Calculated properties

Calculations on the Cl_O defect in rutile stannic oxide (charge +1) with HSE (remark: its small supercell probably lowers the symmetry) yield an interatomic distance between Cl and the closest of the tin atoms neighboring it or its unrelaxed position of 2.35 Å, a d(Cl–Sn) for the 2nd–3rd closest Sn neighboring Cl or its starting site of 2.39 Å and an interatomic distance between Cl and the closest of the oxygen atoms neighboring it or its unrelaxed position of 2.73 Å.